{"formula": "silver indium ditelluride", "sg": "R3m", "case": "(11-20) face, 6.9 Å thin film", "xc": "PW91", "E_vac − E_CBM [eV]": 4.65}
{"formula": "InGaAlAs3", "case": "(010) thin film, ~10 Å thick ({100} of the parent tetragonal lattice), outermost As replaced by P", "xc": "PBE", "computed band-gap energy [eV]": 0.83}
{"formula": "diantimony trisulfide", "sg": "R-3m", "case": "neutral S_Sb defect, 35-atom supercell at +1.5% (0001) epitaxial strain", "xc": "PBE+D3(BJ)", "total magnetization of the cell [Bohr magnetons]": 0.926, "max. atomic spin moment ms [Bohr magnetons]": 0.136}
{"formula": "RuRhGa2", "sg": "Fm-3m", "xc": "MACE-MPA-0 (machine-learned potential)", "mean atomic volume [Å3/atom]": 13.9}
{"formula": "ordered Si0.5Sn0.5", "sg": "Cm", "case": "(010) face, H-terminated 6.3 Å slab", "xc": "r2SCAN", "E_vac − E_CBM [eV]": 3.36}
{"formula": "cubic boron antimonide", "case": "(110) face, 9.3 Å thin film", "xc": "r2SCAN+rVV10", "ionisation energy [eV]": 4.89}
{"formula": "O1-NiO2", "sg": "P-3m1", "case": "neutral Ni vacancy, 27-atom cell", "xc": "PBE+D3(BJ)", "total magnetization of the cell [Bohr magnetons]": 4, "max. atomic spin moment ms [Bohr magnetons]": 0.445}
{"formula": "rocksalt tantalum(IV) carbide", "sg": "Fm-3m", "case": "(110) face, 6.3 Å thin film", "xc": "PBEsol", "surface energy per unit area [J/m2]": 3.65, "experimental value": "TaC (phase not stated): mean surface energy 1.29 J/m² (1373 K)"}
{"formula": "TiSn2S6", "sg": "C2/m", "xc": "PET-MAD-S 1.6+D3(BJ) (machine-learned potential)", "softest optical mode frequency at q = 0 (negative if unstable) [1/cm]": 14.80}
{"formula": "WRuO4", "sg": "Cmmm", "xc": "PBE", "mean atomic volume [Å3/atom]": 11.0}
{"formula": "ordered HfS1.5Se0.5", "case": "neutral V_Hf defect (next to 5 S and 1 Se) in a sheet, 36-atom cell, chemical potentials of the pure elements", "xc": "LDA", "remark": "doubtful: it includes the strain energy of another functional's geometry", "ΔEf [eV]": 6.69}
{"formula": "InGa2AlP4", "sg": "Aem2", "xc": "GFN1-xTB (tight binding)", "mean atomic volume [Å3/atom]": 22.8}
{"formula": "ordered TiSi0.5Ge0.5", "sg": "C2/m", "case": "(010) face, 5.4 Å thin film", "xc": "PBEsol", "average DOS within approximately ±0.2 eV of the Fermi level [states/eV per atom]": 0.876}
{"formula": "GaTaC2", "sg": "R3m", "case": "(11-20) face, 8.6 Å thin film", "xc": "PBE", "ionisation energy [eV]": 4.27}
{"formula": "GaAl3Sb4", "sg": "R3m", "case": "Hg substituting for Ga, 1 in 4", "xc": "PET-OMat-S (machine-learned potential)", "substitution energy [eV]": 0.80}
{"formula": "WMoS4", "sg": "Pmmn", "xc": "r2SCAN+D3(BJ)", "lattice constant a [angstrom]": 3.169, "b [angstrom]": 12.36, "c-axis length [angstrom]": 5.491, "calculated density [g cm⁻³]": 6.301, "mean NN distance [angstrom]": 2.400, "average spacing between adjacent layers [angstrom]": 6.178}
{"formula": "NbMo3Te8", "sg": "Pm", "xc": "PET-MAD-S 1.6 (machine-learned potential)", "remark": "doubtful: it includes the strain energy of another functional's geometry", "formation energy per atom [eV atom⁻¹]": -0.32}
{"formula": "ordered GeS0.5Te0.5", "sg": "Cm", "case": "(010) face, 10.0 Å thin film", "xc": "LDA", "surface energy per unit area [J/m2]": 0.47}
{"formula": "NaLiLa2Ti4O12", "sg": "I4/mmm", "xc": "MACE-MPA-0 (machine-learned potential)", "remark": "doubtful: the cell and its end members may not have kept one structure", "energy of mixing ΔE_mix (reference states: NaLaTi2O6 and LiLaTi2O6, both in space group P4/mmm) [meV/atom]": -0.686}
{"formula": "fcc elemental ruthenium", "case": "neutral V_Ru defect, supercell of 27 atoms", "xc": "PBEsol", "average DOS within approximately ±0.4 eV of the Fermi level [states/eV per atom]": 1.056}
{"formula": "FeCo3PtNi3", "sg": "P-4m2", "case": "Al_Co defect (next to 4 Co, 4 Ni and 4 Pt), substitution level 1/12", "xc": "PBEsol", "substitution energy [eV]": -1.54}
{"formula": "Sn3Si3CGe5", "sg": "P3m1", "case": "Sb_Ge defect (site 3 of 5), substitution level 1/15", "xc": "PET-OMat-S (machine-learned potential)", "substitution energy [eV]": 0.69}
{"formula": "ordered GaP0.8Sb0.2", "sg": "Imm2", "case": "(100) face, 8.0 Å thin film", "xc": "PBEsol", "computed band-gap energy [eV]": 1.12}
{"formula": "dihafnium sulfide", "sg": "P6_3/mmc", "xc": "PBE", "lattice constant a [angstrom]": 3.382, "c-axis length [angstrom]": 11.79, "calculated density [g cm⁻³]": 11.06, "mean NN distance [angstrom]": 2.628, "shortest interatomic distance [angstrom]": 2.628, "experimental value": "a = 3.37, c = 11.79 Å (anti-2Ha-NbS2 type), density 11 g/cm³ (x-ray)"}